DFT results

Crystal, Space group, System, Theory, ¹¹B isotropic HFCC [MHz], b(¹¹B) (A∥ = a + 2b) [MHz], ¹¹B quadrupolar coupling constant CQ [MHz], Spin-up minus spin-down electron count in the atom's Voronoi cell [electrons]
BN, F-43m, "Cu at the B position, charge 0, spin 1, about C2v symmetry, nucleus: B with 4 N at 1.53 to 1.57 Å, 2.65 Å from the atom with the most spin, mean of 4 alike", PBEsol on HSE06 geometries, -3.98, 0.92, -0.23, 0.001